Compound	Symmetry	Case	Method	Result
Mg3Pb4S3Se4	Cm	Cl dopant on a Se site (Cl_Se) (site 4 of 4), 1 out of 12	GGA-PBEsol	substitution energy -0.42 eV
Mg6AuGa(100) slab	I4/mmm	12.3-Å-thick slab	r2SCAN+D3(BJ)	calculated bandgap energy 0.00 eV
NiAuSn4(101) slab	P4/mmm	14.9-Å-thick slab	GGA-PBEsol	surface energy γ 0.58 J m-2
CoAgAl2	Fm-3m	neutral antisite Co on the Ag sublattice (Co_Ag), 32-atom supercell, elemental reference states	r²SCAN	formation energy -1.61 eV